1. CaSc2ZrO6 (010) surface (space group P21/c), 5.1 Å thick film: DFT-PBEsol ionization potential 5.17 eV
2. AgGaSeTe (space group P3m1), (11-20) surface, 7.7 Å film: DFT-PBEsol ionization potential 5.39 eV
3. Ga2Al2SbAs3 (space group R3m), (11-20) surface, 10.4 Å film: DFT-PBEsol ionization potential 4.95 eV
4. InGaAlBSb4 (010) surface (space group Cm), 6.4 Å thick film: DFT-PBE ionization potential 4.78 eV
5. 3C-SiC (110) surface, hydrogen-terminated film, 9.3 Å thick: DFT (LDA) ionization potential 5.26 eV
6. Bi2Te2S, freestanding sheet: DFT-HSE06 ionization potential 5.98 eV
7. orthorhombic LaTaO4 (010) surface, 7.3 Å thick film: DFT-PBEsol ionization potential 6.46 eV
8. PdSeO3 (space group P21/m), freestanding sheet, 1 ML: HSE06@PBE ionization potential 6.33 eV